Calculated properties

amorphous Al2O3 with 7.2×10¹⁴ OH/cm², reaction O-H* + Si3H8 → O-SiH2(SiH3)* + SiH4, at a gas pressure of 10 Pa, in a 1.11 nm² simulation cell by transition-state theory on HSE06-D3(BJ)//r2SCAN+rVV10 (remark: r2SCAN+rVV10 missed its lab check on sticking probabilities; a higher saddle may lie on the way; includes a surface proton's move; one patch of a glass that a learned potential made; other bonds change too; the slab has a lower form; with estimated vibrations) => log10 of the rate constant of the reaction from the adsorbed state in s⁻¹ (250 °C) 2.3
α-germanium telluride (space group R3m, #160), W_Ge by r2SCAN+rVV10 (remark: this charge state isn't settled) => Bader charge of the W atom (defect charge +1) 0.86 e, Bader charge of the W atom (defect charge -2) 0.56 e
a parallel bilayer of PtSe2 on GaSe in AbbA AbC stacking, sites lettered from the bottom, anions in capitals, strained to a common lattice by HSE06-D3(BJ) on r2SCAN+rVV10 geometries (remark: not checked against measurements; sensitive to the layer spacing, which this method didn't relax) => energy relative to AbbA BcA stacking 140.48 meV per unit cell
unsaturated Si bond (backing atoms Ge, Ge, Si) in the vicinity of the boundary between HfO2/SiO2 and Si0.75Ge0.25(001) constrained to the Si in-plane lattice parameter, 0.6 Å into the Si0.75Ge0.25 from interface 4, the lower (001) face of Si0.75Ge0.25 against SiO2, total charge 0, reaction: Si-H + NH3 → Si-NH2 + H2 by DFT-HSE06 (remark: one path at one site in one model; the bonds that change differ from those named; an end point may not be fully relaxed; more than one step, with one saddle converged; not checked against measurements) => energy of the transition state relative to the neutral passivated site alone and NH3 in the gas 1.95 eV
amorphous In-Ga-Zn oxide (In:Ga:Zn = 1:1:2), metal atom (of those within 4 Å) whose 1s level changes most at an O vacancy (charge +2) by HSE06 on r2SCAN geometries (remark: such values missed their lab check, which had only other elements; a learned potential made the glass; most sites include a lasting rearrangement of the glass) => size of the quadrupole coupling C_Q of ¹¹⁵In (mean over 6 sites where that is In) 307 MHz, size of the quadrupole coupling C_Q of ¹¹⁵In (lowest of 6 sites where that is In) 191 MHz, size of the quadrupole coupling C_Q of ¹¹⁵In (highest of 6 sites where that is In) 403 MHz, scatter (1σ) of the size of the quadrupole coupling C_Q of ¹¹⁵In (over 6 sites where that is In) 79 MHz
oxygen-deficient Ga-doped rutile TiO2 (2 Ti-site Ga and 1 O vacancy in 8 f.u.), lowest-energy configuration found, (101) film coherently strained to IrO2, space group P1 by DFT-PBEsol (remark: not checked against measurements; for one orientation of the dopants) => calculated band gap 2.08 eV
initially clean Si(100)-p(2×2) buckled-dimer surface with Cl at a coverage of 10.2 × 10¹⁴ cm⁻², one impact of a neutral 25 eV Ar atom, target at 0 K, bombarded at normal incidence, line of incidence 1.95 Å from Cl (1.1 Å below the surface) and 1.75 Å from Si (4.3 Å below), depth zero at the highest host atom, negative on the vacuum side by r2SCAN molecular dynamics (remark: one trajectory, not a mean) => gain in potential energy (at 39.2 fs) 2.88 eV, gain in potential energy (at 46.1 fs) 3.70 eV, gain in potential energy (at 68.2 fs) 13.86 eV, gain in potential energy (at 76.8 fs) 14.38 eV, gain in potential energy (at 233.4 fs) 14.52 eV, gain in potential energy (at 380.4 fs) 10.46 eV
Al(C2H5)3I* + Cu* -> Al(C2H5)2I* + Cu(C2H5)* step on the Al-terminated θ-CuAl2(001) slab by optB88-vdW//rev-vdW-DF2 (remark: the same calculation in rev-vdW-DF2 missed its lab check; the surface itself rearranges; the saddle is only one stage's, and another may be higher; DFT didn't follow the whole path; further bonds break past the saddle) => activation barrier from the separately adsorbed reactants 0.76 eV
Ir(111) surface with a 1/4 ML (2×2) oxygen overlayer in fcc hollow sites, Si atom (in CH3Cl2Si; bonded to C and 2 Cl, and to O of the surface) of reacted SiMeCl3 (split into CH3Cl2Si (on Ir and O) and Cl (on Ir)), coverage 0.98 × 10¹⁴ cm⁻² by RPBE ΔSCF on r2SCAN+rVV10 geometries (remark: not checked against measurements; other products may be lower) => core-level Si 2p3/2 binding-energy shift (relative to Si bonded to C and 3 Cl in gaseous SiMeCl3, after adding the adsorbate-free surface's work function) -2.12 eV
otherwise hydrogen-covered silicon (001)-(2×1) surface, reaction SiH3Cl(g) → SiH2Cl* + H* (dissociative adsorption; SiH2Cl goes to the Ge atom and H to the Si atom) at the two atoms of one dimer (bare Si and bare Ge), surface supercell of 2.36 nm² by rev-vdW-DF2//r2SCAN+rVV10 (remark: not checked against measurements) => adsorption energy before reaction (negative if bound) -0.40 eV, reaction energy (from the separated reactants to the product) -1.91 eV
surface reaction BH2_ads → BH_ads + H_ads on single-crystal Mo(111) by rev-vdW-DF2 (remark: this method missed its lab check) => activation barrier from the adsorbed reactant 0.47 eV
gas-phase electron-impact dissociative ionization e + Ti(O)H → TiO⁺ + H + 2e by B2GP-PLYP-D3(BJ)//ωB97X-D3(BJ) (remark: not checked against measurements) => thermochemical threshold energy at 0 K 9.23 eV
amorphous HfO2 with 6.7×10¹⁴ OH/cm², reaction [CH3O3S]* + Hf(NMe2)4 → NMe2* + [CH3O3S]Hf(NMe2)3* (Hf(NMe2)4 = tetrakis(dimethylamido)hafnium) at a full inhibitor layer of methanesulfonic acid (bound by MeSO3H + OH* → CH3SO3* + H2O; 4.2 per nm²), less one molecule per cell,, supercell area of 1.19 nm² by optB88-vdW//r2SCAN+rVV10 (remark: not checked against measurements; in the adsorbed product the ligand only bridges to the surface; one patch of a glass that a learned potential made; the reference layer relaxed to a lower form) => reaction energy (from the separated reactants to the adsorbed products) -0.78 eV
gas-phase dissociation WO(OMe) → W(OMe) + O by r2SCAN-D4//ωB97X-D3(BJ) (remark: not checked against measurements; a ground state's spin is unsure) => bond dissociation energy at 0 K 8.15 eV
TaC (space group Fm-3m), interstitial Mo by PBEsol on r2SCAN geometries (remark: not checked against measurements) => solution energy (against bulk Mo) 10.85 eV
first transition state in the aqueous cleavage of the Si-F bond of Si(OSiH3)(OH)2-F (a cluster model of fluorinated SiO2) by water, 3 further explicit waters, in pure water, associative path; at this point: Si-O forms by B3LYP-D4/C-PCM => Si-F distance (bond to the leaving group) 1.656 Å, magnitude of the imaginary frequency 123 cm-1, Si-O distance (forming bond) 2.223 Å, angle between the forming bond and the bond to the leaving group 178 degrees
hydroxyl-covered β-Ga2O3(010) slab with 5.8 terminal and 5.8 bridging OH per nm² of surface, C atom (in C3H9Si; bonded to 3 H and Si; one of 3 alike) of the adsorbed product of the step O-H* + SiMe3(NMe2) → O-SiMe3* + HNMe2, coverage 0.73 × 10¹⁴ cm⁻² by r2SCAN ΔSCF on r2SCAN+rVV10 geometries (remark: not checked against measurements; the product may have lower forms) => core-level C 1s binding-energy shift (relative to C bonded to 3 H and Si in gaseous SiMe3(NMe2)) -0.84 eV, initial-state part of the C 1s shift (relative to C bonded to 3 H and Si in gaseous SiMe3(NMe2)) 0.02 eV, final-state (screening) part of the C 1s shift (relative to C bonded to 3 H and Si in gaseous SiMe3(NMe2)) -0.86 eV
porous organosilicate glass (SiCOH) with a CH3:Si ratio of 2:3 (Si27C18O45H54 model), one H2 molecule, transition-state geometry, bottleneck of one simulation cell, centered 1.94 Å from the nearest atom of the unperturbed host, shortest guest–host contact 2.32 Å (H···H) by r2SCAN+rVV10 (remark: the glass is a bond-switching model; one of the path's saddles is unconfirmed, so the barrier may be too low) => harmonic wavenumber of the guest with the glass held still (highest mode) 4390 cm-1, harmonic wavenumber of the guest with the glass held still (2nd highest mode) 300 cm-1, harmonic wavenumber of the guest with the glass held still (3rd highest mode) 220 cm-1, harmonic wavenumber of the guest with the glass held still (4th highest mode) 190 cm-1, harmonic wavenumber of the guest with the glass held still (5th highest mode) 140 cm-1
InGaZnO4 (space group P2/m), N on O's site, Ga and Zn ordered in rows, charge +1, spin 1, on the O site with 2 Ga and 2 Zn at a mean 1.99 Å, about Cs symmetry by DFT-HSE06 (remark: this charge is never the stable one) => net spin on all the Ga atoms -0.01 electrons, net spin on all the In atoms 0.00 electrons, net spin on all the N atoms 1.50 electrons, net spin on all the O atoms 0.41 electrons, net spin on all the Zn atoms 0.10 electrons
Br + Cl dissociation channel of the isolated BrCl molecule by ωB97M-V//ωB97X-D3(BJ) (remark: not checked against measurements) => bond dissociation energy at 0 K 2.16 eV
clean (0001) facet of Ru, reaction Ru(tmm)(CO)3 → Ru(tmm)(CO)2* + CO* (Ru(tmm)(CO)3 = tricarbonyl(trimethylenemethane)ruthenium) at a full inhibitor layer of butylamine (bound by BuNH2 → C4H10N* + ½ H2; 2.5 per nm²), less one molecule per cell,, supercell area of 1.57 nm² by r2SCAN+rVV10 => Bader charge of the reacting C atom at the transition state 0.75 e
ZrO2 (Pca2₁) doped with Ti at 3.12% of the cation sublattice, at zero stress, single quasirandom Zr31TiO64 supercell without domain walls, tensor axes: 1 long axis, 3 along P (P = 0 in fluorite) by r2SCAN+rVV10 (remark: not checked against measurements) => piezoelectric constant d33 -2.9 pm/V, piezoelectric constant d31 -4.3 pm/V, piezoelectric constant d32 -3.5 pm/V, piezoelectric constant d15 -4.5 pm/V, piezoelectric constant d24 8.1 pm/V, piezoelectric constant d33,f of a clamped film (along c) -5.14 pm/V
gas-phase reaction Si(allyl)H3 → SiH3 + allyl by PBE0-D3(BJ) => shortest Si-C distance to the leaving ligand in the reactant 1.886 Å, longest Si-C distance to the leaving ligand in the reactant 3.735 Å, total Wiberg-Mayer bond order to the leaving ligand 0.93, relaxed force constant of the bond that breaks 266 N/m, Bader charge on the leaving ligand in the reactant -0.68 e, electronic dissociation energy to unrelaxed fragments 366 kJ/mol
a-Hf0.5Zr0.5O2-coated a-SiO2, mean line of the regular O atoms inside the amorphous Hf0.5Zr0.5O2 in a stack by PBEsol ΔSCF on HSE06 geometries (remark: one small model of the interface) => core-level O 1s binding energy (from the valence band maximum of amorphous Hf0.5Zr0.5O2, calibrated to one measured line) 528.52 eV